Simulation summary

transition-state theory on rev-vdW-DF2//r2SCAN+rVV10 (no better than guessing on published processes) gives the initial uptake of (2,4-dimethylpentadienyl)(ethylcyclopentadienyl)ruthenium after the inhibitor trimethoxy(propyl)silane (100 Pa; a full layer wherever it stays) on adsorbate-free TiN(100) versus a-Si₃N₄ with coverages of 4.3 NH₂ nm⁻² and 4.3 NH nm⁻² (precursor pressure at the surface 10 Pa) (remark: this method missed its lab check on sticking probabilities; first steps on ideal surfaces, not a film's selectivity; one patch of a glass that a learned potential made; the limits are for a further step that takes 1 s or no time; the slab has a lower form; this approach missed its lab check on selectivity) a lower end of the estimated range of log10 of the TiN(100) versus Si₃N₄ uptake-rate ratio at 150 °C of 0.1, a lower end of the estimated range of log10 of the TiN(100) versus Si₃N₄ uptake-rate ratio at 250 °C of 3.3, a lower end of the estimated range of log10 of the TiN(100) versus Si₃N₄ uptake-rate ratio at 350 °C of 1.1, a log10 of the TiN(100)/Si₃N₄ uptake rate ratio, upper limit, at 150 °C of 10.7, a log10 of the TiN(100)/Si₃N₄ uptake rate ratio, upper limit, at 250 °C of 7.4 and a log10 of the TiN(100)/Si₃N₄ uptake rate ratio, upper limit, at 350 °C of 5.2.